- hexagonal BaZnBe<sub>2</sub>O<sub>4</sub> (P-62c, no. 190), carriers: electrons: HSE06 HSE06 electron effective mass along the lightest direction 0.47 m_0, effective mass m* of electrons along the axis of largest mass from the HSE06 hybrid functional 0.95 m_0, assured m*<sub>DOS</sub>,e (HSE06) 0.58 m_0, n-type Fermi surface complexity factor N<sub>v</sub>*K* from HSE06 1, assured electron Fermi-surface complexity factor N<sub>v</sub>*K* at the HSE06 level 1, min[E<sub>CB2</sub>(k) − E<sub>CB1</sub>(k)] for k near the CBM (HSE06) 0.29 eV
- rhombohedral In<sub>4</sub>Se<sub>3</sub>S (R3m, no. 160), carriers: electrons: HSE06 HSE06 electron effective mass along the lightest direction 0.12 m_0, effective mass m* of electrons along the axis of largest mass from the HSE06 hybrid functional 0.16 m_0, assured m*<sub>DOS</sub>,e (HSE06) 0.14 m_0, n-type Fermi surface complexity factor N<sub>v</sub>*K* from HSE06 1, assured electron Fermi-surface complexity factor N<sub>v</sub>*K* at the HSE06 level 1, min[E<sub>CB2</sub>(k) − E<sub>CB1</sub>(k)] for k near the CBM (HSE06) 0.52 eV
- rhombohedral magnesium cyanamide (R-3m, no. 166), carriers: electrons: HSE06 HSE06 electron effective mass along the lightest direction 0.68 m_0, effective mass m* of electrons along the axis of largest mass from the HSE06 hybrid functional 1.03 m_0, assured m*<sub>DOS</sub>,e (HSE06) 2.05 m_0, n-type Fermi surface complexity factor N<sub>v</sub>*K* from HSE06 3.6, assured electron Fermi-surface complexity factor N<sub>v</sub>*K* at the HSE06 level 3.6, minimum vertical separation between the two lowest conduction bands near the CBM (HSE06, up to 5 eV) 3.30 eV
- monoclinic Ba<sub>2</sub>SrUO<sub>6</sub> (P2<sub>1</sub>/c, no. 14), carriers: electrons: HSE06 (remark: or more) HSE06 electron effective mass along the lightest direction 50 m_0, effective mass m* of electrons along the axis of largest mass from the HSE06 hybrid functional 50 m_0
- Ba2Sc2O5 (Ima2), carriers: electrons: HSE06 HSE06 electron effective mass along the lightest direction 0.66 m_0, effective mass m* of electrons along the axis of largest mass from the HSE06 hybrid functional 0.82 m_0, assured m*<sub>DOS</sub>,e (HSE06) 0.72 m_0, n-type Fermi surface complexity factor N<sub>v</sub>*K* from HSE06 0.9, assured electron Fermi-surface complexity factor N<sub>v</sub>*K* at the HSE06 level 0.9, min[E<sub>CB2</sub>(k) − E<sub>CB1</sub>(k)] for k near the CBM (HSE06) 1.03 eV
- FeBrCl (Cmc21), carriers: electrons: HSE06 (remark: without spin-orbit coupling) HSE06 electron effective mass along the lightest direction 0.59 m_0, assured m*<sub>DOS</sub>,e (HSE06) 2.89 m_0, n-type Fermi surface complexity factor N<sub>v</sub>*K* from HSE06 2.6, assured electron Fermi-surface complexity factor N<sub>v</sub>*K* at the HSE06 level 2.6, min[E<sub>CB2</sub>(k) − E<sub>CB1</sub>(k)] for k near the CBM (HSE06) 1.13 eV, minimum vertical separation between the two lowest conduction bands near the CBM (HSE06, up to 5 eV) 1.13 eV
- orthorhombic La<sub>2</sub>TiO<sub>5</sub> (Pnma, no. 62), carriers: electrons: HSE06 HSE06 electron effective mass along the lightest direction 1.47 m_0, assured m*<sub>DOS</sub>,e (HSE06) 4.03 m_0, n-type Fermi surface complexity factor N<sub>v</sub>*K* from HSE06 2.1, assured electron Fermi-surface complexity factor N<sub>v</sub>*K* at the HSE06 level 2.1, min[E<sub>CB2</sub>(k) − E<sub>CB1</sub>(k)] for k near the CBM (HSE06) 0.00 eV, minimum vertical separation between the two lowest conduction bands near the CBM (HSE06, up to 5 eV) 0.00 eV
- tetragonal AgAl<sub>3</sub>As<sub>2</sub>Te<sub>2</sub> (P-4m2, no. 115), carriers: electrons: HSE06 HSE06 electron effective mass along the lightest direction 0.28 m_0, effective mass m* of electrons along the axis of largest mass from the HSE06 hybrid functional 14.87 m_0, assured m*<sub>DOS</sub>,e (HSE06) 0.75 m_0, n-type Fermi surface complexity factor N<sub>v</sub>*K* from HSE06 2.5, assured electron Fermi-surface complexity factor N<sub>v</sub>*K* at the HSE06 level 2.5, min[E<sub>CB2</sub>(k) − E<sub>CB1</sub>(k)] for k near the CBM (HSE06) 0.10 eV